Q: What does PBEsol give for BaPbO3 in Imma (+1% uniaxial strain along [100]) (remark: doubtful: the gap is so narrow that the bands may be inverted)?
A: The hole effective mass m<sub>h</sub>* harmonically averaged over directions is 1.625 m_e.

Task: estimate the r²SCAN result for monoclinic ordered Mg<sub>0.8</sub>Zn<sub>0.2</sub>O in C2/m.
Answer: hole effective mass m<sub>h</sub>* harmonically averaged over directions 1.259 m_e

Q: What does r2SCAN+rVV10 give for monoclinic Sn<sub>2</sub>GeSiO<sub>8</sub> in Pm ((001) plane strained biaxially by +1%)?
A: The hole effective mass m<sub>h</sub>* harmonically averaged over directions is 1.573 m_e.

Q: What does PBE give for tetragonal ordered Cd<sub>0.2</sub>Zn<sub>0.8</sub>Te in I-4m2 (under uniaxial strain of +1% in the [001] direction)?
A: The hole effective mass m<sub>h</sub>* harmonically averaged over directions is 0.191 m_e.

Q: What does PBE give for tetragonal SnBaCs<sub>2</sub>I<sub>6</sub> in P4/m?
A: The hole effective mass m<sub>h</sub>* harmonically averaged over directions is 0.344 m_e.

Task: estimate the mBJ result for LiLaMo2O8 in I-4 (remark: doubtful).
Answer: hole effective mass m<sub>h</sub>* harmonically averaged over directions 2.652 m_e

Q: What does rev-vdW-DF2 give for Pb2AsTaO6 in Pmm2 (on the lattice of Pb2SbTaO6) (remark: doubtful)?
A: The hole effective mass m<sub>h</sub>* harmonically averaged over directions is 0.817 m_e.

Task: estimate the PBE result for Sr2InVO6 in Fm-3m (on the lattice of Sr2InTaO6) (remark: doubtful).
Answer: hole effective mass m<sub>h</sub>* harmonically averaged over directions 1.302 m_e

Task: estimate the LDA result for AlTaO4 in Pbcn (+1% biaxial strain in the (001) plane, other dimensions held).
Answer: hole effective mass m<sub>h</sub>* harmonically averaged over directions 1.425 m_e

Q: What does GFN1-xTB (tight binding) give for rhombohedral HfSi<sub>5</sub>C<sub>6</sub> in R3?
A: The hole effective mass m<sub>h</sub>* harmonically averaged over directions is 2.950 m_e.

Task: estimate the PBEsol result for trigonal ordered Mg<sub>0.25</sub>Zn<sub>0.75</sub>O in P3m1 ((10-10) plane strained biaxially by -0.5%).
Answer: hole effective mass m<sub>h</sub>* harmonically averaged over directions 0.685 m_e, strain energy per atom 0.399 meV/atom and mean in-plane stress (negative in compression) -0.902 GPa

Q: What does r²SCAN give for orthorhombic Zn<sub>2</sub>Hg<sub>2</sub>CdS<sub>5</sub> in Imm2 (+1.5% (010) biaxial strain, out-of-plane dimension fixed)?
A: The hole effective mass m<sub>h</sub>* harmonically averaged over directions is 0.296 m_e, the strain energy per atom is 4.161 meV/atom and the mean in-plane stress (negative in compression) is 1.999 GPa.